monoclinic NbSI2 (C2)
functional: PET-OMAD-S+D3(BJ) (machine-learned potential)
remark: doubtful: it relaxed to a cell whose proportions differ from the given one's by over 8%
heat of formation: -0.8 eV atom⁻¹

cubic AgInSn (F-43m)
functional: RPA@r2SCAN
heat of formation: 0.0 eV atom⁻¹

tetragonal CaAuP (I-4m2)
functional: DFT-r2SCAN
heat of formation: -0.9 eV atom⁻¹

hexagonal Sr2PdGa3 (P-6m2)
functional: DFT-PBEsol
heat of formation: -0.6 eV atom⁻¹